First-principles data

Q: What does DFT-r2SCAN give for MgRhCuGa (F-43m)?
A: The DOS within ~0.2 eV of EF is 0.421 states/eV per atom, the Fermi-surface average of vF is 7.599 10⁵ m/s, the unscreened plasma energy averaged over polarisation directions is 7.212 eV and the (ρλ)_avg over directions is 8.068 10⁻¹⁶ Ω m².